DFT results

Formula & Symmetry & Case & Method & Average volume per atom [Å3/atom] \\
\hline
orthorhombic W$_{2}$MoSi$_{6}$ & C222, orthorhombic & biaxially strained by -1.6% in the (100) plane & PBEsol & 13.0 \\